Simulation summary

| compound | space group | system | method | remark | surface energy σ [J/m²] |
|---|---|---|---|---|---|
| InMnI3(110) | C2/m | film thickness 8.5 Å | PBEsol | not the ground state | 0.1 |
| La2PdAl6 | P-3m1 | (10-10) surface, 10.5 Å film | PBEsol | - | 1.1 |
| Ni7Al3 | C2/m | (010) surface, 3.6 Å film | r²SCAN+rVV10 | - | 2.6 |
| ordered Mg0.5Cd0.25Zn0.25Se(100) | I-42m | film thickness 11.8 Å | PBEsol | - | 1.1 |